First-principles data

formula & symmetry & system & functional & formation energy [eV] \\
\hline
ordered Ni$_3$In$_{0.5}$Ga$_{0.5}$ & P4/mmm & neutral Ga on the In site (GaIn), 32-atom cell, from the pure elements & r2SCAN+rVV10 & -0.80 \\